DFT results

Ru(0001), with a full layer of H in fcc hollows, recoil ejection of RuH from the surface, whole RuH group kicked away from the surface along its normal, ligands shared with neighbours included, 9 Ru-Ru, 2 Ru-H and 2 H-Ru surface bonds, Ru 1.04 Å below the topmost atom, 1.01 nm² slab cell at 0 K, single trajectory, 8.631 eV recoil, fragment = kicked atoms and clinging ligands, less whatever has broken away
functional: r2SCAN molecular dynamics
fragment magnetic moment from atomic-sphere integration, t = 13.99 fs: 0.00 μB
fragment magnetic moment from atomic-sphere integration, t = 27.19 fs: 1.86 μB
fragment magnetic moment from atomic-sphere integration, t = 42.59 fs: 2.25 μB
fragment magnetic moment from atomic-sphere integration, t = 59.77 fs: 2.25 μB
fragment magnetic moment from atomic-sphere integration, t = 79.57 fs: 2.39 μB
fragment magnetic moment from atomic-sphere integration, t = 105.97 fs: 2.83 μB

θ-Al2O3 (C2/m), F on O's site next to F on O's site, in its lowest form at each charge
functional: hybrid DFT (HSE06)
remark: the supercell may bias an open shell's anisotropy; not checked against measurements
lowest of the three principal elastic dipole components, charge -1, Fermi level pinned to the VBM (positive = lattice dilation): 2.4 eV
middle of the three eigenvalues of the elastic dipole P, charge state q = -1, Fermi level pinned at the VBM, P > 0 for expansion: 9.9 eV
elastic dipole tensor, max. principal value (q = -1, E_F at VBM, > 0 for expansion): 23.6 eV

amorphous InGaZnO4 (cooled at 3 K/ps), In atom (bonded to 5 O; 3.56 Å from the defect) at an O vacancy (charge +2; the missing O was bonded to 2 In and 1 Ga; nearest metals In at 2.0 Å, Ga at 2.1 Å, Ga at 2.5 Å, In at 2.7 Å and Ga at 3.3 Å)
functional: HSE06 on r2SCAN geometries
remark: such values missed their lab check, which had only other elements; a learned potential made the glass
QCC C_Q for In-115: -317 MHz

non-crystalline In–Ga–Zn oxide with [In]:[Ga]:[Zn] = 2:2:1, O atom (neighbours Ga at 1.79 Å (which has 4 O), In at 2.16 Å (5 O), In at 2.21 Å (5 O)), no defects, quench #5, broadening = 1 eV, energy calibrated to expt. ZnO peak
functional: r2SCAN with a full core hole
remark: not checked against measurements; a learned potential made the glass
O K-edge XAS peak cross-section (1st of 3 peaks): 0.82 Mb
oxygen K-edge photoabsorption cross section at peak 2 of 3: 1.13 Mb
σ_peak (O K-edge XAS, peak 3 of 3): 0.66 Mb

a-SiOCN containing 11 at.% H (Si40O40N18C10H14 cell), reaction Si-C + HCl → Si-Cl + H-C of one molecule with one Si-C bond, one representative site: d(Si–C) = 2.02 Å, attacked Si neighbors 2 O + 2 C, leaving C neighbors 4 Si, ∠Si–C–Si = 100°, 110°, 122° from this bond
functional: r2SCAN+rVV10
remark: this method missed its lab check on reaction energies; the glass is a bond-switching model; other bonds change too
overall reaction energy from the free gas molecule and guest-free glass to the product (negative if downhill): -0.96 eV

hydroxyl-covered monoclinic HfO2(-111) with OH densities of 2.3 nm⁻² (terminal) and 2.3 nm⁻² (bridging), C atom (in C7H12NOZr; bonded to 3 H and N; one of 2 alike) of the adsorbed product of the step O-Zr(C5H5)(NMe2)2* + H2O → O-Zr(C5H5)(NMe2)(OH)* + HNMe2 (earlier: ZrCp(NMe2)3 binds at O-H and loses NMe2 as HNMe2), areal coverage of 0.76 per square nanometer
functional: r2SCAN on r2SCAN+rVV10 geometries
remark: the product may have lower forms
Bader effective charge of carbon in the ground state: 0.35 e
Q_Bader of C (final state, incl. core-hole charge): -0.78 e
number of electrons gained by the adsorbate on core-hole formation from Bader analysis, which overestimates the charge transfer: 0.15

monoclinic HfO2(010) between Mo(110) electrodes with 5.6 more O per nm², Hf atom (bonded to 6 O at 2.05 to 2.26 Å and 1 N at 2.09 Å; bonded to the added N; 3.2 Å into the monoclinic HfO2(010) from the electrode's outer plane) at N on O's site (1.7 Å into the monoclinic HfO2(010) from the electrode's outer plane) in a stack
functional: r2SCAN ΔSCF
remark: atoms' shifts narrowly missed their lab check; one small model of the interface; the frozen core made Hf's shifts 21% too large in test molecules
Hf 4f binding energy shift with respect to the same atom without the defect: -0.37 eV

reactant complex of the gas-phase abstraction Hf(N(CH3)2)3Cp + H → Hf(CH3NCH2)(N(CH3)2)2Cp + H2, spin multiplicity 2
functional: PBE0-D3(BJ)//ωB97X-D3(BJ)
remark: not checked against measurements
enthalpy change from the free reactants at 298 K: -37.4 kJ/mol